Computed values

HSE06-D3//r²SCAN+rVV10 predicts that Hf(OMe)4 adsorbed on amorphous SiO2 with 4.1 Si-CH3 per nm² (coverage 0.69 per nm², intact) (remark: not checked against measurements; one small patch, and a learned potential made the glass; counts from the monomer, though the vapour can be largely dimers) has an adsorption energy, negative when adsorption is favourable of -0.92 eV.